First-principles data

When the reaction La-O + HF → La-F + H-O of one molecule with one La-O bond in amorphous La2O3 (at one 2.36 Å bond picked for a low transition state, with the attacked La bonded to 6 O, and the leaving O to 3 La at angles of 106° and 106° to the bond, in the product) is calculated with r2SCAN+rVV10 (remark: a learned potential made the glass; other bonds change too; the molecule falls apart with no barrier; the attacked bond doesn't fully break), the distance from the attacked La to the leaving O is 2.70 Å, the distance from the attacked La to the molecule's F is 3.02 Å, the distance from the molecule's F to the transferred H is 1.96 Å and the distance from the leaving O to the transferred H is 0.98 Å. We ran r2SCAN+rVV10 on the reaction La-O + HF → La-F + H-O of one molecule with one La-O bond in amorphous La2Si2O7 (at one 2.36 Å bond picked for a low transition state and for a low product, with the attacked La bonded to 7 O, and the leaving O to 3 La at angles of 109° and 110° to the bond, in the product) (remark: a learned potential made the glass; other bonds change too; the molecule falls apart with no barrier; the attacked bond doesn't fully break) and found that its distance from the attacked La to the leaving O is 2.58 Å, its distance from the attacked La to the molecule's F is 2.39 Å, its distance from the molecule's F to the transferred H is 2.89 Å and its distance from the leaving O to the transferred H is 0.98 Å.